Computed values

| compound | symmetry | method | net spin moment [Bohr magnetons per atom] |
|---|---|---|---|
| Ba₄Bi₃HgO₁₂ | R3̄c | r2SCAN+rVV10 | 0.00 |
| La2CdPdO6 | P21/c | hybrid DFT (HSE06) | 0.00 |
| As₃B₄Si | P4̄3m | r2SCAN+rVV10 | 0.00 |
| FeSbO4 | P21/c | r2SCAN+U | 0.00 |
| TlGaTe₂ (thallium gallium ditelluride) | I4/mcm | DFT (r2SCAN) | 0.00 |
| CrF₁₂Mg₃V₂ | P1̄ | DFT (r2SCAN) | 0.00 |
| CdGePb₂Te₄ | R3̄m | r2SCAN+rVV10 | 0.00 |
| TlBiS₂ (thallium bismuth disulfide) | R3̄m | r2SCAN+rVV10 | 0.00 |
| Cs2HgZn2GeTe6 | C2/c | DFT (r2SCAN) | 0.00 |
| Heusler HfRu₂Sn | - | DFT (r2SCAN) | 0.00 |
| antifluorite dimagnesium germanide | Fm3̄m | DFT (r2SCAN) | 0.00 |
| Ag₃RbSc₂Te₅ | Cmcm | DFT (r2SCAN) | 0.00 |
| Ba₃Co₂N₄Sr₂ | P2₁/c | DFT (r2SCAN) | 0.36 |
| Sb₄SiSr₂ | I4̄2d | DFT (r2SCAN) | 0.00 |
| Mo₃NaTe₃ | P6₃/m | DFT (r2SCAN) | 0.00 |
| CdMg₃Sb₄ | P2₁ | r2SCAN+rVV10 | 0.00 |